First-principles data

When Co2Pd2Si in Cmmm is calculated with GGA-PBEsol, the density of states within about 0.2 eV of the Fermi level is 1.345 states/eV per atom, the spin polarisation near the Fermi level is -67.91 % and the largest spin moment on one atom is 1.272 μB.